DFT results

When UThRb₂N₄ in P2/m is calculated with r2SCAN shifted to the HSE06 gap, the long-wavelength limit of the optical refractive index n∞ is 2.42, the high-frequency dielectric constant is 5.84, the refractive index at a wavelength of 589 nm is 2.60, the long-wavelength birefringence is 0.415, the birefringence at 589 nm is 0.523 and the threshold energy for direct absorption of 1 per micrometer is 2.70 eV.
When PuCsP₂S₇ in P2₁/c is calculated with r2SCAN+rVV10 shifted to the HSE06 gap, the long-wavelength limit of the optical refractive index n∞ is 2.09, the high-frequency dielectric constant is 4.36, the refractive index at a wavelength of 589 nm is 2.14, the long-wavelength birefringence is 0.072, the birefringence at 589 nm is 0.085 and the Abbe value is 26.
When MnNa₂GeO₄ in Pc is calculated with r2SCAN+U shifted to the HSE06 gap, the long-wavelength limit of the optical refractive index n∞ is 1.67, the high-frequency dielectric constant is 2.79, the refractive index at a wavelength of 589 nm is 1.70, the long-wavelength birefringence is 0.012, the birefringence at 589 nm is 0.014 and the Abbe value is 30.
When Al₂AgRbBr₈ in P3̄ is calculated with r2SCAN+rVV10 shifted to the HSE06 gap, the long-wavelength limit of the optical refractive index n∞ is 1.81, the high-frequency dielectric constant is 3.27, the refractive index at a wavelength of 589 nm is 1.84, the long-wavelength birefringence is 0.005, the birefringence at 589 nm is 0.005 and the Abbe value is 34.